O vacancy close to the interface of polar 4H-SiC surfaces with nitrided SiO₂, 0.6 Å into the amorphous SiO2 from interface 2, the C face, (000-1), of 4H-SiC against nitrided SiO2, at a site bonded to 1 C + 1 Si
functional: TASK
remark: one site in one model; shallow levels aren't counted
charge state stable throughout the bandgap of 4H-SiC: 0.00 e